Calculations on La₅RhTe₄ (I4/mmm, no. 139) with r²SCAN+rVV10 yield an avg. Bader vol. (La) of 24.5 Å3, an avg. Bader vol. (Rh) of 35.1 Å3 and an avg. Bader vol. (Te) of 41.9 Å3.
Calculations on Lu₂(CN₂)₃ (R3̄c, no. 167) with DFT-r2SCAN yield an avg. Bader vol. (Lu) of 12.8 Å3, an avg. Bader vol. (C) of 6.9 Å3 and an avg. Bader vol. (N) of 19.0 Å3.
Calculations on Hf₂MnFe₅B₂ (P4/mbm, no. 127) with DFT-r2SCAN yield an avg. Bader vol. (Hf) of 12.3 Å3, an avg. Bader vol. (Mn) of 12.4 Å3, an avg. Bader vol. (Fe) of 12.3 Å3 and an avg. Bader vol. (B) of 9.4 Å3.
With DFT-r2SCAN, we obtain for Sc₆Zn₂₃Si (Fm3̄m, no. 225) an avg. Bader vol. (Sc) of 11.7 Å3, an avg. Bader vol. (Zn) of 16.1 Å3 and an avg. Bader vol. (Si) of 26.7 Å3.
Calculations on Hf₂Te₃ (R3̄, no. 148) with r²SCAN+rVV10 yield an avg. Bader vol. (Hf) of 15.6 Å3 and an avg. Bader vol. (Te) of 35.6 Å3.
Calculations on C₈H₁₀BaN₄O₈ (P1̄, no. 2) with r²SCAN+rVV10 yield an avg. Bader vol. (Ba) of 24.5 Å3, an avg. Bader vol. (C) of 6.7 Å3, an avg. Bader vol. (O) of 16.7 Å3, an avg. Bader vol. (N) of 13.3 Å3 and an avg. Bader vol. (H) of 2.8 Å3.
With DFT-r2SCAN, we obtain for HfTi₄Ir (C2/m, no. 12) an avg. Bader vol. (Hf) of 17.9 Å3, an avg. Bader vol. (Ti) of 13.9 Å3 and an avg. Bader vol. (Ir) of 29.3 Å3.
With DFT-r2SCAN, we obtain for Y₂NiGe₂ (C2/m, no. 12) an avg. Bader vol. (Y) of 16.3 Å3, an avg. Bader vol. (Ni) of 16.9 Å3 and an avg. Bader vol. (Ge) of 24.6 Å3.
Calculations on rock salt GeS (Fm3̄m, no. 225) with DFT-r2SCAN yield an avg. Bader vol. (Ge) of 16.4 Å3 and an avg. Bader vol. (S) of 22.9 Å3.
Calculations on HfV₂Al₄ (I4/mmm, no. 139) with DFT-r2SCAN yield an avg. Bader vol. (Hf) of 16.5 Å3, an avg. Bader vol. (V) of 13.4 Å3 and an avg. Bader vol. (Al) of 16.8 Å3.
Calculations on Ba₂Pt₆GeAs (R3̄m, no. 166) with DFT-r2SCAN yield an avg. Bader vol. (Ba) of 25.4 Å3, an avg. Bader vol. (Pt) of 22.8 Å3, an avg. Bader vol. (Ge) of 14.4 Å3 and an avg. Bader vol. (As) of 15.2 Å3.
With DFT-r2SCAN, we obtain for HfZnGe₂ (P4/nmm, no. 129) an avg. Bader vol. (Hf) of 14.3 Å3, an avg. Bader vol. (Zn) of 13.9 Å3 and an avg. Bader vol. (Ge) of 19.7 Å3.
Calculations on Hf₂ZrNi₂AuZn₃ (Amm2, no. 38) with DFT-r2SCAN yield an avg. Bader vol. (Hf) of 14.3 Å3, an avg. Bader vol. (Zr) of 14.2 Å3, an avg. Bader vol. (Ni) of 17.7 Å3, an avg. Bader vol. (Au) of 22.0 Å3 and an avg. Bader vol. (Zn) of 14.9 Å3.
Calculations on Ca₂Pt₃AuZn₄ (P4̄m2, no. 115) with DFT-r2SCAN yield an avg. Bader vol. (Ca) of 13.7 Å3, an avg. Bader vol. (Pt) of 26.1 Å3, an avg. Bader vol. (Au) of 22.7 Å3 and an avg. Bader vol. (Zn) of 14.3 Å3.
Calculations on Fr3HI2 (P-3m1) with r²SCAN+rVV10 yield an avg. Bader vol. (Fr) of 47.8 Å3, an avg. Bader vol. (H) of 24.0 Å3 and an avg. Bader vol. (I) of 62.1 Å3.
Calculations on SrCd(OH)2Cl2 (P3m1) with r²SCAN+rVV10 yield an avg. Bader vol. (Sr) of 17.1 Å3, an avg. Bader vol. (Cd) of 16.3 Å3, an avg. Bader vol. (O) of 16.5 Å3, an avg. Bader vol. (H) of 2.4 Å3 and an avg. Bader vol. (Cl) of 29.4 Å3.